Simulation summary

Formula  Symmetry  System  Functional  Remark  Result
amorphous SiO2 with 4.1 OH per nm²  -  Si2Cl6 adsorbed on a full inhibitor layer of (dimethylamino)trimethylsilane (bound by SiMe3(NMe2) + H* → SiC3H9* + C2H7N; 2.8 per nm²), 1.45 nm² cell  r2SCAN+rVV10  not checked against measurements; one patch of a glass that a learned potential made; the slab has a lower form  molecular adsorption energy (negative if bound) -0.50 eV
amorphous-phase Y$_{2}$Si$_{2}$O$_{7}$  -  reaction Si-O + H2O → Si-OH + H-O of one molecule with one Si-O bond, for one 1.57 Å Si–O bond chosen for a low-energy transition state, attacked Si bonded to 4 O, leaving O bonded to 1 Si and 1 Y with a bond angle of 139°  PBE0-D3(BJ) on r2SCAN+rVV10 geometries  a learned potential made the glass; the highest of 2 saddles; the attacked bond doesn't fully break; a higher saddle may lie on the way  calculated HOMO–LUMO gap of the transition-state cell at Γ 6.71 eV
amorphous phase of In-Ga-Zn-O with 2:1:2 cation stoichiometry  -  O atom (bonded to 1 In, 1 Ga and 1 Zn; 1.73 Å from the defect) at an O vacancy holding two H (charge +2; as one H on metal and a hydroxyl; the missing O was bonded to 3 In and 1 Ga; nearest metals Ga at 1.8 Å, In at 2.3 Å, In at 2.5 Å, In at 2.5 Å and Ga at 3.6 Å)  r2SCAN meta-GGA  such values missed their lab check; a learned potential made the glass  C_Q(¹⁷O) 3.09 MHz; η (EFG) 0.46
hydroxylated monoclinic ZrO2(-111), with 4.5 bridging OH per nm²  -  surface Zr atom (bonded to 6 O, and to O of the adsorbate; 1.7 Å below the adsorbate-free surface's top heavy atom) beside reacted CF3COOH (split into C2F3O2 (on Zr) and H (on O)), coverage 0.75 per nm²  HSE06 ΔSCF on r2SCAN+rVV10 geometries  its lab check passed, but had no case like this; its calibration, in a metal, may not carry over; other products may be lower; less sure for a transition metal in a compound  Zr 3d5/2 binding energy (referenced to the vacuum level of the adsorbate-free surface, calibrated to one measured line) 186.34 eV
ZnInGaO$_{4}$ (IGZO)  #160  Zr$_{\mathrm{Ga}}$ center, modeled as ordered, net charge +1 per defect, ignoring phonon scattering by free carriers, mean over all directions  r2SCAN + T-matrix and Boltzmann transport  this method missed its lab check on dopants that give free carriers; the defect's scattering is probably a little low; the real, disordered material conducts heat much less well  k$_{L}$ (300 K, defect conc. 1e17 cm⁻³) 24.8 W/mK; phonon thermal conductivity at 300 K and a defect density of 1 × 10¹⁸ cm⁻³ 24.7 W/mK; lattice thermal conductivity κ$_{l}$ (300 K, 1e19 defects/cm³) 24.6 W/mK; lattice thermal conductivity at 300 K for a defect concentration of 1 × 10²⁰ cm⁻³ 23.5 W/mK; κ$_{lat}$(300 K) at a defect concentration of 1×10²¹ cm⁻³ 18.0 W/mK
reaction MoH(EtCp)* → MoH* + (EtCp)* on Mo(110)  -  -  rev-vdW-DF2  this method missed its lab check; the saddle has no imaginary mode on a rigid slab  forward activation barrier from the adsorbed reactant 0.47 eV
wurtzite gallium(III) nitride  #186  (H$_{\mathrm{i}}$ + V$_{\mathrm{Ga}}$) complex, overall spin moment 1 μB when the defect charge is -1, 0 μB when it is -2  r2SCAN meta-GGA  this method missed its lab check  (2-/1-) charge transition level above the VBM 1.27 eV; (2-/1-) charge transition level below the CBM 1.10 eV
amorphous In-Ga-Zn oxide (In:Ga:Zn = 1:4:1)  -  Ga atom (bonded to 5 O; 3.78 Å from the defect) at interstitial H (charge -1; as a hydroxyl; nearest metals Ga at 2.4 Å, Ga at 2.5 Å, In at 2.6 Å, Ga at 2.7 Å and In at 2.9 Å)  r2SCAN meta-GGA  such values missed their lab check; a learned potential made the glass; metals trap two of the electrons, and in HSE06 such forms are almost never as stable as charge +1; includes a lasting rearrangement of the glass  ⁷¹Ga quadrupole coupling constant (C_Q) 18.5 MHz; η (EFG) 0.72
Si–O bond-breaking reaction of the SiO$_{2}$ model cluster Si(OH)F$_{2}$-OSiH$_{3}$ with HF and HCl in water  -  with 3 extra water molecules treated explicitly, 1 mol L⁻¹ preassembled etchant, via an associative pathway  PBE0-D3(BJ)/SMD//B3LYP-D4  this method missed its lab check; the change with temperature is unreliable  log₁₀(k$_{TST}$/s⁻¹) per bond (80 °C, [preassociated etchant] = 1 M) 3.7
amorphous phase of In-Ga-Zn-O with 1:3:6 cation stoichiometry  -  Zn atom (neighbours O at 1.92, 2.00 and 2.02 Å; H at 1.61 Å; nearest metal Zn at 2.88 Å; 1.61 Å from the defect) at interstitial H (charge -1; as H on metal; nearest metals Zn at 1.6 Å, Zn at 1.6 Å, In at 2.7 Å, Zn at 3.1 Å and Zn at 3.2 Å)  LAK on r2SCAN geometries  such values missed their lab check; a learned potential made the glass; usually not the lowest form at this charge; includes a lasting rearrangement of the glass  ⁶⁷Zn C_Q 10.8 MHz; η (EFG) 0.86
BCl2 adsorbed on hydroxylated α-Al2O3(0001), with 15.3 bridging OH per nm²  -  coverage 0.73 per nm², intact  r2SCAN+rVV10  -  net QTAIM charge of the adsorbate 0.05 e; vacuum level shift upon adsorption 1.06 eV; absolute net spin population of the adsorbate from Hirshfeld analysis 0.80 μB
aqueous cleavage of the Hf-O bond of Hf(OH)3-OAl(OH)2(H2O) (a cluster model of doped or mixed HfO2) by H3PO4  -  3 additional explicit water molecules, 1 M etchant, alternative to the lowest pathway found, incoming group binds to the metal first  r2SCAN-D4/SMD//B3LYP-D4  this method missed its lab check; the metal has fewer neighbors than in many solids, so may react far more easily than its film; the metal may hold too few waters; ωB97M-V's barriers on metals are below measured ones; forms with a further bridge, which can be much lower, were left out  activation free energy at 25 °C (largest rise from the reactants or any earlier minimum) 53.3 kJ mol⁻¹
clean InP(110)  -  reaction AsH3(g) → AsH2* + H* (dissociative adsorption; AsH2 goes to the In atom and H to the P atom) at two bonded surface atoms (bare In and bare P), 1.47 nm² cell  r2SCAN+rVV10  charges from the smooth valence density  total Bader charge of the atoms that came from the gas (at the transition state) -0.10 e; total Bader charge of the atoms that came from the gas (with the products adsorbed) -0.66 e
4H-carborundum  -  Fe$_{\mathrm{i}}$ center, 4H polytype, charge 0, spin 1, about C3v symmetry, nucleus: C with 4 Si at 1.81 to 1.96 Å and 1 Fe at 2.05 Å, 2.05 Å from the atom with the most spin, mean of 3 alike  HSE06 hybrid DFT  -  A$_{iso}$(¹³C) -1.48 MHz; anisotropic ¹³C HFC A$_{aniso}$ (A∥ = A$_{iso}$ + 2A_aniso) 1.62 MHz; spin-up minus spin-down electron count in the atom's Voronoi cell 0.006 electrons; site-projected net spin of p character (PAW sphere) 0.004 electrons
TMSCl adsorbed on the clean Co(0001) surface  -  coverage 1.19 per nm², reacted: split into SiC2H6 (on Co), CH3 (on Co) and Cl (on Co), 1 Si-C and 1 Si-Cl bonds opened  rev-vdW-DF2  the same calculation in r2SCAN+rVV10 missed its lab check; other products may be lower  reactive adsorption energy relative to the gas-phase molecule (negative = exothermic) -1.22 eV
B4C  Cm  interstitial Ni  HSE06 hybrid DFT  a lower state may be missing; less sure for a partly filled d or f shell; a charge may not be stable; the host's gap may be too narrow; this method missed its lab check  (1+/2+) charge transition level above the VBM 0.11 eV; (1+/2+) charge transition level below the CBM 3.69 eV; (2-/0) charge transition level above the VBM 3.68 eV; (2-/0) charge transition level below the CBM 0.12 eV
gaseous triethylaluminium (AlEt3)  -  C atom (bonded to 2 H, C and Al; one of 3 alike), isolated molecular species  r2SCAN ΔSCF on r2SCAN+rVV10 geometries  its lab check passed, but lacked some of these elements  C 1s core ionization energy (vacuum-level reference, calibrated using one measured peak) 289.36 eV; C 1s chemical shift referenced to the carbon atom bonded to 4 H in the free CH$_{4}$ molecule -1.48 eV; initial-state contribution to the carbon 1s chemical shift from carbon with 4 bonded hydrogen neighbours in CH$_{4}$ vapour -0.29 eV; C 1s core-level shift minus its initial-state part, relative to C bonded to 4 H in gas-phase CH$_{4}$ -1.19 eV
bare Ru(0001)  -  reaction Ni(CO)4 → Ni(CO)3* + CO* (dissociative adsorption), 1.01 nm² cell  r2SCAN+rVV10  other bonds change too  q$_{Bader}$ of the reacting Ru atom at the TS 0.07 e; q$_{Bader}$ of the reacting Ni atom at the TS 0.46 e; q$_{Bader}$ of the reacting C atom at the TS 0.80 e
Si-O bond cleavage in Si(OH)$_{3}$-OH by H$_{3}$PO$_{4}$ in aqueous solution  -  1 M etchant, 3 more waters treated explicitly, associative channel  ωB97M-V/SMD//B3LYP-D4  this method missed its lab check  ΔG$_{RC}$ relative to isolated reactants (T = 25 °C) 14.0 kJ mol⁻¹; free energy of the Si–O bond-forming transition state TS1 relative to the isolated reactants at 25 °C 53.7 kJ mol⁻¹; free-energy difference at 25 °C (first intermediate, an adduct, minus separated reactants) 51.5 kJ mol⁻¹; relative Gibbs energy of TS2 (hydrogen transfer, 25 °C, separated reactants as zero) 62.3 kJ mol⁻¹; G(INT2, adduct) − G(separated reactants) at 25 °C 41.9 kJ mol⁻¹; free energy at 25 °C of the third activated complex (cleavage of the Si-O bond) with the separated reactants taken as zero 44.5 kJ mol⁻¹
gaseous PtI2  -  name: platinum diiodide  ωB97X-D3(BJ)  -  zero-point vibrational energy 0.032 eV
SiH$_{4}$ on clean β-Si$_{3}$N$_{4}$(10-10)  -  0.76 intact molecules per nm²  rev-vdW-DF2//r2SCAN+rVV10  not checked against measurements; at best metastable, as a reacted form is lower in r2SCAN+rVV10  E$_{slab}$+ads − E$_{slab}$ − E$_{ads}$,free -0.60 eV
bilayer of GaSe-type Ga2SSe (Se-Ga-Ga-S from the bottom) on H-MoTe2 with its upper layer shifted 5/12 of the cell's long diagonal from AbA AccA stacking  -  sites lettered from the bottom, anions in capitals, strained to a common lattice, AbA BaaB is at 1/3  r2SCAN+rVV10  not checked against measurements  energy relative to AbA BaaB stacking 9.72 meV per unit cell; perpendicular distance between facing atomic planes of neighbouring layers 3.518 angstrom; ΔV (top vacuum − bottom vacuum) -169.1 mV
aqueous conversion of [BiCl(OH)(H2O)4]⁺ (pentagonal pyramidal, singlet) to [BiCl(OH)(H2O)3]⁺ (square pyramidal, singlet)  -  balanced with H2O(l)  LC-ωPBE-D3(BJ)/SMD//B3LYP-D4 with no outer waters  not checked against measurements  ΔG° at 25 °C -12.1 kJ mol⁻¹
diamond cubic elemental silicon  #227  Pd$_{\mathrm{Si}}$ center, charge state q = 0  r2SCAN meta-GGA  rough, as its electronic state depends on the k-points; rough, as an atom is too loosely held to be harmonic  spring constant along the Pd–Si axis for each of the 2 nearest Si atoms 7.7 eV/Å²; Pd–Si bond-stretching force constant k (3rd–4th closest Si atoms) 6.1 eV/Å²